Computed values

With PBEsol, we obtain for off-center B on Nb's site in niobium disilicide (NbSi2) [P6222] (remark: not checked against measurements; only metastable, as the same atoms are lower as a pair) a formation energy above that of the most favorable B site, at the Si-rich extreme where the formation energy of a native defect falls to zero of 0.82 eV.